{"compound": "ZrTiN", "space_group": "#12", "system": "(010) slab, 9.5 Å film", "method": "WC", "calculated bandgap energy [eV]": 0.0}
{"compound": "MnIr2Al4", "space_group": "#166", "system": "(0001) slab, 20.1 Å film", "method": "MVS", "calculated bandgap energy [eV]": 0.0}
{"compound": "MoMnIrSi", "space_group": "F-43m", "method": "PBEsol", "calculated bandgap energy [eV]": 0.0}
{"compound": "cadmium dibromide", "space_group": "#166", "system": "sheet, 3 layers", "method": "r2SCAN+D3(BJ)", "calculated bandgap energy [eV]": 3.7}
{"compound": "InAl2P3", "space_group": "#9", "system": "(010) slab, 5.9 Å film", "method": "HISS", "calculated bandgap energy [eV]": 1.5}
{"compound": "Ir4InSe8", "space_group": "#216", "method": "HSE06", "calculated bandgap energy [eV]": 0.0}
{"compound": "SrSc4Ni5", "space_group": "#123", "method": "r2SCAN+rVV10", "calculated bandgap energy [eV]": 0.0}
{"compound": "Sc3Cu", "space_group": "Immm", "system": "(010) surface, 9.5 Å film", "method": "HISS", "calculated bandgap energy [eV]": 0.0}